Simulation summary

With r2SCAN with HSE06 band edges, we obtain for the point defect V$_{Sc}$ in trigonal AgScSe$_2$ (P-3m1) (remark: further charges may be stable) a (2−/+) charge transition level above the VBM of 0.04 eV, a (2−/+) charge transition level below the CBM of 1.47 eV, a (3−/2−) charge transition level above the VBM of 0.10 eV and a (3−/2−) charge transition level below the CBM of 1.42 eV. Calculations on a chemically disordered alloy of Ga$_{1.75}$As$_{0.25}$O$_3$ (C2/m) with DFT-r2SCAN yield a ΔE$_{mix}$ of 52.0 meV/atom, a symmetric Margules parameter W of 1.190 eV per shared site, a calculated density of 5.74 g/cm3 and a relative volume deviation from Vegard's law of -2.3 %.